{"compound": "In7GaP8", "space_group": "#216", "method": "r2SCAN+rVV10", "mass density [g/cm³]": 4.70, "E_hull (compound itself excluded from the hull) [meV per atom]": 14, "cohesive energy Ec [eV/atom]": 3.48}